EuPt2(SO4)4 in C2/m / r²SCAN / cell volume per atom: 14.4 Å3/atom
Na4PaPu3S8 in R-3m, No. 166 / r²SCAN / cell volume per atom: 23.9 Å3/atom